First-principles data

* polar orthorhombic (Pca21) HfO2 with 50% Zr on the cation sites, the dopants filling adjacent cation planes in turn, normal to the a axis, Hf16Zr16O64 supercell, cell shape and volume relaxed to zero stress: DFT-HSE06 mean strain-clamped static permittivity, electronic plus ionic 22.7, ε11^S (static, a = long axis) 19.6, static dielectric constant along b at fixed strain 24.6, static dielectric constant parallel to the polarization axis c at constant strain 23.8